DFT results

compound & symmetry & theory & mean density of states in a window of roughly ±0.2 eV centred on EF [states/eV per atom] \\
\hline
Hf2ZrSe4Te2 & P-3m1 & rev-vdW-DF2 & 0.218 \\